DFT-PBEsol run on beta-Ga2O3 in C2/m, Ga_tet site finished: d_Ga–O (3 nearest O) = 1.84 Å, harmonic gallium–oxygen stretch constant for the 3 closest oxygen atoms = 12.2 eV/Å², 4th shortest Ga–O interatomic distance = 1.87 Å, Ga–O stretching force constant for the 4th nearest O atom = 9.6 eV/Å²